Computed values

HfPt2SSe5, sheet, +2% uniaxial strain along a shortest lattice vector, other dimensions held by PW91 (remark: doubtful) → valence band maximum below the vacuum level 5.7 eV
WSeTe, free-standing 2D crystal, +2% biaxial strain in its plane by r2SCAN+D3(BJ) (remark: doubtful) → valence band maximum below the vacuum level 5.5 eV
MoSSe, free-standing 2D crystal by GGA-PBE (remark: doubtful) → valence band maximum below the vacuum level 5.1 eV
Hf3S4Se2, free-standing 2D crystal, -0.5% uniaxial strain in its plane, at right angles to a shortest lattice vector by PBE0@PBE → valence band maximum below the vacuum level 6.8 eV
ordered MoSe0.5S1.5, free-standing 2D crystal by r2SCAN+rVV10 (remark: doubtful) → valence band maximum below the vacuum level 5.7 eV
CdPb5O6, free-standing 2D crystal by PW91 (remark: doubtful) → valence band maximum below the vacuum level 4.6 eV
PtS2, free-standing 2D crystal by GGA-PBE → valence band maximum below the vacuum level 6.3 eV
GeSnS2Se2, free-standing 2D crystal, +2.4% uniaxial strain along a shortest lattice vector, other dimensions held by GGA-PBEsol → valence band maximum below the vacuum level 6.1 eV